Formula  Space group  Method  Result
La3Al2Sn2  Immm  r2SCAN  electronic density of states N(E$_{F}$) with SO coupling 0.41 per eV per atom
tetragonal HfTiAs  P4/nmm  r2SCAN  interband part of Im ε(ω) at a photon energy of 0.5 eV 47; interband part of Im ε(ω) at a photon energy of 0.75 eV 33; interband part of Im ε(ω) at a photon energy of 1 eV 25; interband part of Im ε(ω) at a photon energy of 1.25 eV 26; interband part of Im ε(ω) at a photon energy of 1.5 eV 23; interband part of Im ε(ω) at a photon energy of 2 eV 19
monoclinic AgPd$_{2}$O$_{4}$  C2/m  r2SCAN  Ag-4d N(E$_{F}$) per eV per Ag atom 0.066; Pd-4d N(E$_{F}$) per eV per Pd atom 0.69; O-2p N(E$_{F}$) per eV per O atom 0.34
rhombohedral Mn$_{3}$Fe$_{2}$  R-3m  r2SCAN  magnetization M 0.0 μB/atom
orthorhombic K$_{2}$AgSb  Cmcm  r2SCAN+rVV10  splitting of the top two valence bands 0.29 eV
orthorhombic InSn$_{2}$Te$_{3}$  Immm  r2SCAN+rVV10  computed energy gap 0.0 eV
triclinic BaCu(CO$_{3}$)$_{2}$  P-1  r2SCAN  pressure derivative of the band gap 44.3 meV/GPa; computed V(dE_g/dV) -0.81 eV; computed logarithmic volume derivative of the minimum direct bandgap -0.71 eV; volume dependence of the magnetic moment, ∂ln m/∂ln V 0.18; B 18.2 GPa
monoclinic Cu$_{6}$Ga$_{2}$Al  C2/m  r2SCAN  volume-normalised absorption cross-section of a small spherical particle in water over 400–700 nm 18 μm²/μm³; volume-normalised absorption cross-section of a small spherical particle in water over 700–1350 nm 3.1 μm²/μm³